When the (11-20) surface plane of ordered InTe0.4Se0.2S0.4 (R-3m, No. 166) (8.3 Å slab) is calculated with r2SCAN+SOC, the E_vac − EF is 4.4 eV.

When the (001) surface plane of Ru4Ni3 (C2/m, No. 12) (15.2 Å slab) is calculated with r2SCAN, the E_vac − EF is 4.7 eV.

When the (111) surface plane of Pu3Ga (Pm-3m, No. 221) (5.1 Å slab) is calculated with r2SCAN (remark: not the ground state), the E_vac − EF is 3.0 eV.

When a (111) film of TiAl3 (~11 Å thick, outermost Al replaced by Co) is calculated with HSE06, the E_vac − EF is 3.9 eV.

When a (311) film of NiSi2 (~15 Å thick, outermost Si replaced by Ge) is calculated with LDA, the E_vac − EF is 4.7 eV.

When the (11-20) surface plane of Sr2P (R-3m, No. 166) (4.5 Å slab) is calculated with r2SCAN+rVV10, the E_vac − EF is 2.6 eV.

When the (10-10) surface plane of Sc2ZrO (P63/mmc, No. 194) (8.2 Å slab) is calculated with HSE06, the E_vac − EF is 2.7 eV.

We ran PBEsol on the (110) surface plane of ordered Hf0.8Zr0.2C (I4/m, No. 87) (10.3 Å slab) and found that its E_vac − EF is 3.8 eV.

We ran optB88-vdW on the (110) surface of Zr5Zn (P4/mmm) (8.9 Å film) and found that its E_vac − EF is 4.2 eV.

We ran HSE06 on the (001) surface plane of La5PSe4 (I4/mmm, No. 139) (15.0 Å slab) and found that its E_vac − EF is 2.2 eV.

When a (001) film of Sc2GaSn3 (about 8 Å thick (on the ordered crystal's own axes), with Zn for the outermost Sn) is calculated with r2SCAN, the E_vac − EF is 3.1 eV.

We ran LDA on the (010) surface plane of Ca2PtP (Amm2, No. 38) (4.3 Å slab) and found that its E_vac − EF is 0.9 eV.

We ran r2SCAN on the (111) surface plane of Ni6In2C (Fm-3m, No. 225) (17.3 Å slab) and found that its E_vac − EF is 4.8 eV.

When a sheet of NbTe2 (P63/mmc, No. 194) (layer number N = 1) is calculated with OFR2, the E_vac − EF is 4.6 eV.

When a (10-10) film of CuSe2 (~10 Å thick, outermost Se replaced by Te) is calculated with PBEsol, the E_vac − EF is 4.7 eV.

When the (110) surface plane of Y4RuPt3 (P4/mmm, No. 123) (9.7 Å slab) is calculated with HSE06, the E_vac − EF is 3.3 eV.

When the (0001) surface plane of Pd3Cu (P63/mmc, No. 194) (8.9 Å slab) is calculated with PBEsol+SOC, the E_vac − EF is 5.2 eV.

We ran HSE06 on the (0001) surface plane of Mg6IrPd2 (P-3m1, No. 164) (8.5 Å slab) (remark: doubtful) and found that its E_vac − EF is 3.0 eV.

We ran HSE06 on the (110) surface plane of Nb3Cr (Fm-3m, No. 225) (6.7 Å slab) and found that its E_vac − EF is 4.6 eV.

When a sheet of PdZrMoSe6 (Cm, No. 8) (2 layers thick) is calculated with HSEsol (remark: doubtful), the E_vac − EF is 5.8 eV.

We ran HSEsol on the (001) surface plane of Y3Te2S2 (C2/m, No. 12) (7.2 Å slab) and found that its E_vac − EF is 4.1 eV.

When the (101) surface plane of ordered Ti2Ge0.5Si0.5 (P4/mcc, No. 124) (3.9 Å slab) is calculated with r2SCAN, the E_vac − EF is 3.8 eV.

When the (110) surface of NbRhCoGa (F-43m) (8.6 Å film) is calculated with HSE06 (remark: doubtful), the E_vac − EF is 4.6 eV.

When the (100) surface of CoPTe (Pmn21) (9.0 Å film) is calculated with BEEF-vdW, the E_vac − EF is 5.0 eV.